Simulation summary

We ran HSE on Pd₂CuSn in No. 123 (at 2 GPa) and found that its cell volume per atom is 15 Å³/atom.